[r2SCAN+U] Mg5MnV2O8 (space group Pm): maximum on-site magnetic moment = 4.20 μB, net magnetization = 0.00 T, E(lowest non-FM order) − E(FM) = -159 meV per magnetic atom
[r2SCAN+rVV10] NbVS3 (space group P-3c1): net magnetic moment μ = 0.00 μB per atom
[r2SCAN meta-GGA] Ni4Sb3Te2 (space group P63/mmc): mass density = 8.00 g/cm^3, formation energy ΔEcp relative to the most competing phases = 4 meV per atom, cohesion energy = 3.68 eV per atom, total density of states (TDOS) at EF = 0.41 per eV per atom
[r2SCAN+DMFT at 600 K with a fixed double counting, paramagnetic] V15WFe32Al16 (space group Im-3m), double counting: fixed, bands: r2scan, kelvin: 600: DMFT-calculated electronic gap of the paramagnet = 0.0 eV, DFT+DMFT mass enhancement factor = 1.17, DMFT-calculated electronic heat capacity coefficient per f.u. = 23.8 mJ/(mol K²), largest dynamically screened local magnetic moment along a single axis in the paramagnetic phase (DMFT) = 0.08 μB, largest unscreened (instantaneous) local moment along one axis within DMFT = 1.59 μB